{"formula": "non-crystalline In–Ga–Zn oxide with [In]:[Ga]:[Zn] = 3:2:1", "case": "O atom (neighbours In at 2.06 Å (which has 6 O), In at 2.06 Å (6 O), In at 2.13 Å (6 O); 3.76 Å from the defect) at interstitial H (charge -1; as H on metal; nearest metals Ga at 1.5 Å, In at 2.3 Å, Ga at 3.4 Å, Ga at 3.7 Å and Zn at 3.8 Å)", "xc": "r²SCAN ΔSCF", "remark": "not checked against measurements; a learned potential made the glass; usually not the lowest form at this charge; includes a lasting rearrangement of the glass; without the cell's charged background, about 0.2 eV higher per unit of positive charge", "core-level O 1s binding-energy shift (relative to its element's mean in the defect-free film) [eV]": -0.87}